Calculated properties

## Ag3Au3InSn [No. 156], 2/2 superlattice
PET-OMAD-S (machine-learned potential) results
B_0: 105 GPa

## Sb2SSeI2 [Pmn21]
PET-MAD-S 1.6+D3(BJ) (machine-learned potential) results
B_0: 20 GPa

## Co2AuZn [C2/m]
PET-OMat-S (machine-learned potential) results
B_0: 144 GPa

## Ag5CuInSn [No. 6], 2/2 superlattice
PET-MAD-S 1.6 (machine-learned potential) results
B_0: 82 GPa

## Al4SbAs3 [P3m1]
PET-MAD-S 1.6 (machine-learned potential) results
B_0: 64 GPa

## CuNi2Ge2 [Pmma]
SevenNet-l3i5 (machine-learned potential) results
B_0: 142 GPa

## Hf2Zr2CN3 [C2/m], 2 + 2 superlattice
PET-OMAD-S (machine-learned potential) results
B_0: 242 GPa

## MnFeS2O8 [No. 12], 1/1 superlattice
MACE-MPA-0 (machine-learned potential) results
B_0: 57 GPa

## Pb2FeSe2Te [No. 156]
PET-OMat-S (machine-learned potential) results
B_0: 48 GPa

## ordered Ta0.5Nb0.5C [No. 51]
PET-OMat-S (machine-learned potential) results
B_0: 286 GPa

## TiTaNbC3 [No. 156]
PET-OMat-S (machine-learned potential) results
B_0: 280 GPa

## Pb2Sn2S2TeSe [No. 6], 1/1 superlattice
PET-OMat-S (machine-learned potential) results
B_0: 32 GPa

## In2MgZnSi2N6 [P1], 1 + 1 superlattice
PET-OMat-S+D3(BJ) (machine-learned potential) results
B_0: 161 GPa

## Cu4CoNiSn2 [No. 12], 2/2 superlattice
SevenNet-0 (machine-learned potential) results
B_0: 131 GPa

## Rb2Li2SeS [Pmm2], 3 + 3 superlattice
PET-OMat-S (machine-learned potential) results
B_0: 22 GPa

## NiFe2Co [No. 187]
MEAM (force field) results
B_0: 194 GPa

## ordered InP0.5Sb0.5 [No. 115]
GGA-PBEsol results
B_0: 52 GPa

## MnFeNi2Ge2 [P-6m2], 2 + 2 superlattice
PET-OMat-S (machine-learned potential) results
B_0: 131 GPa

## Ti2CoCu [P4/nmm]
PET-OMat-S (machine-learned potential) results
B_0: 139 GPa

## GaAs
PET-OMat-S+D3(BJ) (machine-learned potential) results
B_0: 66 GPa
measured: bulk modulus = 75 GPa (cubic)

## FeCoB2 [No. 51], 1/1 superlattice
PET-OMat-S (machine-learned potential) results
B_0: 274 GPa

## AuCuPd [No. 10], 1/1 superlattice
EAM (force field) results
remark: doubtful: it relaxed to a cell whose proportions differ from the given one's by over 8%
B_0: 160 GPa

## LaGdPt2Bi2 [No. 115], 1/1 superlattice
PET-OMat-S (machine-learned potential) results
B_0: 82 GPa

## InGaPAs [No. 25], 1/1 superlattice
PET-OMAD-S (machine-learned potential) results
B_0: 64 GPa

## Ba2NbTiO6 [No. 123]
SevenNet-0 (machine-learned potential) results
B_0: 157 GPa

## EuCd2SbAs [P-3m1], 2 + 2 superlattice
MACE-MPA-0 (machine-learned potential) results
B_0: 45 GPa

## PdPtTe2Se2 [No. 156], 1/1 superlattice
SevenNet-l3i5 (machine-learned potential) results
remark: doubtful: it relaxed to a cell whose proportions differ from the given one's by over 8%
B_0: 31 GPa

## Ta2NbVC2 [No. 156], 1/1 superlattice
SevenNet-0 (machine-learned potential) results
B_0: 198 GPa

## Co2PdPtNi2 [No. 156], 1/1 superlattice
EAM (force field) results
B_0: 174 GPa

## ordered MnSb0.5As0.5 [No. 164], 2/2 superlattice
MACE-MPA-0 (machine-learned potential) results
B_0: 63 GPa

## Nb4AsP3 [Cm]
MACE-MPA-0 (machine-learned potential) results
B_0: 203 GPa

## ordered AlP0.5As0.5 [No. 160]
MACE-MPA-0 (machine-learned potential) results
B_0: 91 GPa